Computed values

Task: estimate the r2SCAN+rVV10 result for MoO2Cl2 adsorbed on a full inhibitor layer of aniline (bound by aniline → C6H6N* + H*; 2.7 per nm²), less one molecule per cell, on clean NiSi(010) facet (space group No. 62 in the Pnma setting, shortest lattice vector b) (slab cell with a surface area of 1.13 nm²) (remark: not checked against measurements; the slab has a lower form).
Answer: molecular adsorption energy (negative if bound) -2.96 eV

Task: estimate the optB88-vdW//r2SCAN+rVV10 result for the reaction Ru(tmm)(CO)3 → Ru(tmm)(CO)2* + CO* (Ru(tmm)(CO)3 = tricarbonyl(trimethylenemethane)ruthenium) at a full inhibitor layer of diethyl disulfide (bound by Et2S2 → 2 C2H5S*; 2.8 per nm²) on clean (100)-oriented TiN surface (slab cell with a surface area of 1.78 nm²) (remark: not checked against measurements; its electronic state is in doubt).
Answer: activation energy from the adsorbed state 2.38 eV

Q: What does transition-state theory on optB88-vdW//r2SCAN+rVV10 give for the reaction O-H* + Ru(EtCp)2 → O-Ru(EtCp)* + EtCpH (Ru(EtCp)2 = bis(ethylcyclopentadienyl)ruthenium) at a full inhibitor layer of (dimethylamino)trimethylsilane (bound by SiMe3(NMe2) + H* → SiC3H9* + C2H7N; 3.1 per nm²), less one molecule per cell, on HfO₂(1̄11) (monoclinic, hydroxylated, terminal OH 2.3/nm², bridging OH 2.3/nm²) (supercell area 1.31 nm², p_gas = 10 Pa) (remark: not checked against measurements; the reference layer relaxed to a lower form; with estimated vibrations)?
A: The Ea(from adsorbed state, 250 °C) in the Arrhenius rate law is 2.00 eV, the lg(k/s⁻¹) for the reaction starting from the adsorbed state, 250 °C is -6.1 and the log10 of the reactive sticking probability at 250 °C is -19.5.

Task: estimate the transition-state theory on r2SCAN+rVV10 result for the reaction HfCp(OMe)3 → Hf(C5H5)(OMe)2* + OMe* (HfCp(OMe)3 = (cyclopentadienyl)trimethoxohafnium) on bare cubic TaN(100), distorted (1.54 nm² cell, gas at 10 Pa) (remark: this method missed its lab check on sticking probabilities; a structure isn't fully relaxed; the ideal slab's distortion is peculiar to this cell; the product can fall back, so it assumes a further step that takes 1 s; with estimated vibrations).
Answer: log10 of the net rate per site in s⁻¹ at 150 °C, ignoring competing reactions -11.0, log10 of the net rate per site in s⁻¹ at 250 °C, ignoring competing reactions -9.0, log10 of the net rate per site in s⁻¹ at 350 °C, ignoring competing reactions -7.7 and log10 of the net rate per site in s⁻¹ at 450 °C, ignoring competing reactions -6.7

Q: What does transition-state theory on HSE06-D3(BJ)//r2SCAN+rVV10 give for the reaction Ru(EtCp)* + H2 → RuH* + EtCpH on Si(100)-(2×1), with one H on each dimer atom, carrying the product of Si-H* + Ru(EtCp)(dmpd) → Si-Ru(EtCp)* + Hdmpd (1.18 nm² cell, gas at 10 Pa) (remark: not checked against measurements; the reference surface relaxed to a lower form; the saddle may be that of another motion)?
A: The Ea(from adsorbed state, 250 °C) in the Arrhenius rate law is 0.43 eV, the lg(k/s⁻¹) for the reaction starting from the adsorbed state, 250 °C is 6.9 and the log10 of the forward turnover frequency in s⁻¹ at 250 °C, neglecting the reverse reaction is 2.3.

Task: estimate the rev-vdW-DF2//r2SCAN+rVV10 result for bis(cyclopentadienyl)dimethylhafnium adsorbed on a full inhibitor layer of aniline (bound by aniline → C6H6N* + ½ H2; 1.9 per nm²) on bare (0001) face of ruthenium (slab cell with a surface area of 1.57 nm²) (remark: not checked against measurements).
Answer: molecular adsorption energy (negative if bound) -0.72 eV

Q: What does rev-vdW-DF2//r2SCAN+rVV10 give for the reaction MoCl5 → MoCl4* + Cl* at a full inhibitor layer of butanethiol (bound by BuSH → C4H9S* + ½ H2; 7.0 per nm²), less one molecule per cell, on bare Rh(111) (0.99 nm² cell) (remark: not checked against measurements; includes a rearrangement of the surface; its electronic state is in doubt; r2SCAN+rVV10's magnetism here may be an artefact; the inhibitors move aside, over an unknown barrier; the reference layer relaxed to a lower form)?
A: The E(adsorbed products) − E(separated reactants) is -1.03 eV.

Task: estimate the transition-state theory on rev-vdW-DF2//r2SCAN+rVV10 result for the reaction O-H* + Ru(tmm)(CO)3 → O-Ru(CO)3(tmm·H)* (Ru(tmm)(CO)3 = tricarbonyl(trimethylenemethane)ruthenium) at a full inhibitor layer of (3-aminopropyl)triethoxysilane (bound by APTES + H* → SiC7H18NO2* + C2H6O; 0.7 per nm²) on SiOCH, modeled as methylated amorphous SiO₂ with 2.8 Si-CH₃ and 1.4 OH per nm² (supercell area 1.45 nm², p_gas = 10 Pa) (remark: not checked against measurements; one patch of a glass that a learned potential made; the product can fall back, so it assumes a further step that takes 1 s; the slab may have a lower form; with estimated vibrations).
Answer: log10 of the net rate per site in s⁻¹ at 150 °C, ignoring competing reactions -15.8, log10 of the net rate per site in s⁻¹ at 250 °C, ignoring competing reactions -15.4 and log10 of the net rate per site in s⁻¹ at 350 °C, ignoring competing reactions -15.2

Q: What does transition-state theory on rev-vdW-DF2//r2SCAN+rVV10 give for the reaction W(CO)6 → W(CO)5* + CO* at a full inhibitor layer of butanethiol (bound by BuSH → C4H9S* + ½ H2; 6.1 per nm²) on bare W(110) (1.48 nm² cell, gas at 10 Pa) (remark: not checked against measurements; from a constrained structure, not a true saddle; other bonds change too; the final products' energy is unknown; the inhibitors move aside, over an unknown barrier; the top may be a constrained point on the way into the layer; with estimated vibrations)?
A: The log10 of the net rate per site in s⁻¹ at 150 °C, ignoring competing reactions is -69.9, the log10 of the net rate per site in s⁻¹ at 250 °C, ignoring competing reactions is -57.3 and the log10 of the net rate per site in s⁻¹ at 350 °C, ignoring competing reactions is -48.6.

Task: estimate the rev-vdW-DF2//r2SCAN+rVV10 result for the reaction Ge-H* + Si3H8 → Ge-SiH3* + SiH3(SiH3) on Si0.5Ge0.5(100)-(2×1), with one H on each dimer atom (1.22 nm² cell) (remark: r2SCAN+rVV10 missed its lab check on barriers; one random arrangement of the alloy).
Answer: activation energy from the adsorbed state 2.05 eV and transition-state energy relative to the separated reactants 1.60 eV

Q: What does transition-state theory on rev-vdW-DF2//r2SCAN+rVV10 give for the reaction AlHMe2 → AlHMe* + Me* (AlHMe2 = hydridodimethylaluminium) at a full inhibitor layer of butanethiol (bound by BuSH → C4H9S* + ½ H2; 6.1 per nm²) on bare Cu(111) (1.48 nm² cell, gas at 10 Pa) (remark: not checked against measurements; from a constrained structure, not a true saddle; the inhibitors move aside, over an unknown barrier; the product can fall back, so it assumes a further step that takes 1 s; the top may be a constrained point on the way into the layer; with estimated vibrations)?
A: The log10 of the net rate per site in s⁻¹ at 150 °C, ignoring competing reactions is -22.4, the log10 of the net rate per site in s⁻¹ at 250 °C, ignoring competing reactions is -20.5 and the log10 of the net rate per site in s⁻¹ at 350 °C, ignoring competing reactions is -19.1.

Task: estimate the rev-vdW-DF2//r2SCAN+rVV10 result for the reaction [C2H5O]* + MoCl5 → Cl* + [C2H5O]MoCl4* at a full inhibitor layer of ethanol (bound by EtOH → C2H5O* + H*; 5.1 per nm²), less one molecule per cell, on pristine C54-TiSi₂(001) (slab cell with a surface area of 1.57 nm²) (remark: not checked against measurements; the slab has a lower form).
Answer: E(adsorbed products) − E(separated reactants) -1.51 eV and ΔEr for non-interacting reactants going to non-interacting products 0.06 eV

Task: estimate the HSE06-D3(BJ)//r2SCAN+rVV10 result for the reaction O-[C3H9Si]* + HfCl4 → O-HfCl3* + [C3H9Si]Cl at a full inhibitor layer of (dimethylamino)trimethylsilane (bound by SiMe3(NMe2) + H* → SiC3H9* + C2H7N; 2.8 per nm²) on hydroxylated (0001) face of hexagonal wurtzite ZnO with OH in bridging positions at 5.6 groups per nm² (slab cell with a surface area of 1.44 nm²) (remark: not checked against measurements; the polar slab has an unscreened field; the top may be a constrained point on the way into the layer).
Answer: transition-state energy relative to the separated reactants 0.02 eV

Task: estimate the transition-state theory on r2SCAN+rVV10 result for the reaction HfCp(NMe2)3 → C11H22HfN3* + H* (by C-H scission, on the surface's metal atoms; HfCp(NMe2)3 = (cyclopentadienyl)tris(dimethylamido)hafnium) on O-precovered Mo(110) (θ = 0.5 ML, threefold hollows, 2×1 structure) (supercell area 1.12 nm², p_gas = 10 Pa) (remark: this method missed its lab check on sticking probabilities; a lower path may exist; other bonds change too; with estimated vibrations).
Answer: decadic logarithm of the reverse reaction rate constant, k in s⁻¹, at 250 °C -3.2 and log10 of the reactive sticking probability at 250 °C 0.0

Q: What does transition-state theory on HSE06-D3(BJ)//r2SCAN+rVV10 give for the reaction Ru(dmbd)(CO)3 → Ru(dmbd)(CO)2* + CO (Ru(dmbd)(CO)3 = tricarbonyl(2,3-dimethylbutadiene)ruthenium) on amorphous InGaZnO₄ surface with an OH density of 6.9 nm⁻² (supercell area 1.16 nm², p_gas = 10 Pa) (remark: r2SCAN+rVV10 missed its lab check on sticking probabilities; one patch of a glass that a learned potential made; the slab has a lower form)?
A: The Ea(from adsorbed state, 250 °C) in the Arrhenius rate law is 1.64 eV, the lg(k/s⁻¹) for the reaction starting from the adsorbed state, 250 °C is -3.1, the decadic logarithm of the reverse reaction rate constant, k in s⁻¹, at 250 °C is 6.2 and the log10 of the reactive sticking probability at 250 °C is -13.0.

Task: estimate the r2SCAN+rVV10 result for methoxo(methyl)bis(methylcyclopentadienyl)hafnium adsorbed on 4H-SiC(0001) surface with one OH group bonded to each topmost Si (slab cell with a surface area of 0.98 nm²) (remark: on the hexagonally stacked one of this polytype's two terraces).
Answer: difference in cell dipole moment, after minus before adsorption (positive if its positive end points outward) -0.24 e Å, ΔZPE for adsorption 0.03 eV and adsorption entropy ΔS_ads at 250 °C and 1 bar, harmonic approximation -207 J/(mol K)

Task: estimate the transition-state theory on optB88-vdW//r2SCAN+rVV10 result for MoCl5 adsorbed on a full inhibitor layer of aniline (bound by aniline → aniline*; 1.3 per nm²) on bare Ir(111) (1.59 nm² cell, gas at 10 Pa) (remark: not checked against measurements; with estimated vibrations).
Answer: lg θeq for molecular adsorption at 400 °C, with no reactions considered 0.0

Q: What does transition-state theory on r2SCAN+rVV10 give for dichlorobis(cyclopentadienyl)hafnium adsorbed on amorphous RuO₂ film on Ru(0001) bearing 3.8 OH/nm² (model of the native oxide on Ru) (slab cell with a surface area of 1.57 nm²) (remark: not checked against measurements; includes a rearrangement of the surface; one patch of a glass that a learned potential made)?
A: The kB T² d ln k_des/dT for molecular desorption at 250 °C is 1.42 eV, the base-10 logarithm of the Arrhenius A factor for non-dissociative desorption in s⁻¹ at 250 °C is 18.2, the base-10 logarithm of the rate constant for desorption of the intact molecule in s⁻¹ at 150 °C is 1.3, the base-10 logarithm of the rate constant for desorption of the intact molecule in s⁻¹ at 250 °C is 4.5, the base-10 logarithm of the rate constant for desorption of the intact molecule in s⁻¹ at 350 °C is 6.7 and the base-10 logarithm of the rate constant for desorption of the intact molecule in s⁻¹ at 450 °C is 8.3.

Q: What does transition-state theory on HSE06-D3(BJ)//r2SCAN+rVV10 give for H2 adsorbed on AlN(0001), with NH2 on three in four of the top Al atoms and NH3 on the rest, carrying the product of N-H* + Mo(NMe2)4 → N-Mo(NMe2)3* + HNMe2 (supercell area 1.00 nm², p_gas = 10 Pa) (remark: not checked against measurements; the polar slab has an unscreened field; the precursor's own reaction is doubtful; the reference surface relaxed to a lower form)?
A: The lg θeq for molecular adsorption at 250 °C, with no reactions considered is -7.1.

Task: estimate the r2SCAN+rVV10 result for the reaction [C6H6N]* + MoCl5 → Cl* + [C6H6N]MoCl4 at a full inhibitor layer of aniline (bound by aniline + OH* → C6H6N* + H2O; 3.3 per nm²) on hydroxylated hexagonal La₂O₃(0001) (10.0 OH/nm²) (slab cell with a surface area of 1.20 nm²) (remark: not checked against measurements; from a constrained structure, not a true saddle; the constraint may raise the top; the slab has a lower form; the surface has many forms, and lower ones may exist).
Answer: transition-state energy relative to the separated reactants -0.75 eV

Task: estimate the RPBE//r2SCAN+rVV10 result for the reaction C4H9S* + H2 → BuSH + H* at a full inhibitor layer of butanethiol (bound by BuSH → C4H9S* + ½ H2; 5.4 per nm²) on bare (111) face of platinum (slab cell with a surface area of 1.67 nm²) (remark: r2SCAN+rVV10 missed its lab check on layers' densities and losses; a lower path may exist; the reference surface relaxed to a lower form).
Answer: activation energy from the adsorbed state 1.19 eV, transition-state energy relative to the separated reactants 1.21 eV and largest on-path barrier, referenced to a local minimum along the path 0.84 eV

Task: estimate the transition-state theory on optB88-vdW//r2SCAN+rVV10 (no better than guessing on published processes) result for the initial uptake of bis(cyclopentadienyl)ruthenium with no inhibitor on bare WC(0001), ending in W versus amorphous SiO2 with 4.1 OH per nm² (precursor at 10 Pa) (remark: r2SCAN+rVV10 missed its lab check on sticking probabilities; first steps on ideal surfaces, not a film's selectivity; one patch of a glass that a learned potential made; the slab has a lower form; this approach missed its lab check on selectivity; uptake on WC(0001) may be too high).
Answer: log₁₀ of the uptake-rate ratio of WC(0001) to SiO₂ at 150 °C 14.4, log₁₀ of the uptake-rate ratio of WC(0001) to SiO₂ at 250 °C 11.6 and log₁₀ of the uptake-rate ratio of WC(0001) to SiO₂ at 350 °C 9.7

Task: estimate the r2SCAN+rVV10 result for H2 adsorbed on O-MoO₂Br* product of O-H* + MoO₂Br₂ → O-MoO₂Br* + HBr on hydroxylated monoclinic ZrO₂(1̄11) with 4.5 bridging OH/nm² (slab cell with a surface area of 1.33 nm²).
Answer: d(H_ads–Zr_surf), shortest 2.56 Å and net molecular charge in the adsorbed state (Bader partitioning) 0.01 e

Q: What does transition-state theory on rev-vdW-DF2//r2SCAN+rVV10 give for the reaction N-H* + HfCl4 → N-HfCl3* + HCl at a full inhibitor layer of (3-aminopropyl)triethoxysilane (bound by APTES → SiC9H22NO3* + H*; 1.7 per nm²) on non-crystalline Si₃N₄ with 4.3 surface NH₂ and 4.3 surface NH per square nanometer (supercell area 1.16 nm², p_gas = 10 Pa) (remark: not checked against measurements; its edge-sharing tetrahedra may be unusually reactive; one patch of a glass that a learned potential made; the reference layer relaxed to a lower form; the slab has a lower form; with estimated vibrations)?
A: The Ea(from adsorbed state, 250 °C) in the Arrhenius rate law is 1.36 eV, the lg(k/s⁻¹) for the reaction starting from the adsorbed state, 250 °C is 0.1 and the log10 of the reactive sticking probability at 250 °C is -2.2.